Task: estimate the r²SCAN result for a Zn atom (neighbours O at 1.81, 1.86 and 2.03 Å; nearest metal In at 3.13 Å; 2.93 Å from the defect) at an O vacancy (charge +2; the missing O was bonded to 2 In, 1 Ga and 1 Zn; nearest metals Ga at 2.1 Å, In at 2.2 Å, In at 2.7 Å, Zn at 2.9 Å and Ga at 3.1 Å) in a-InGaZnO₄ at a low density of 4.75 g/cm³ (remark: such values missed their lab check; a learned potential made the glass; includes a lasting rearrangement of the glass; the sign means little, as η is near 1).
Answer: quadrupole coupling C_Q of ⁶⁷Zn 48.1 MHz and field-gradient asymmetry η 0.96